Simulation summary

Q: What does r2SCAN give for the (11-20) surface of Ti4SiC2As (P-6m2) (7.7 Å film)?
A: The vacuum work function is 3.83 eV.